Simulation summary

SevenNet-0 (machine-learned potential) run on NiCaGe (P4/nmm, #129) finished: cell volume per atom = 19.4 Å3/atom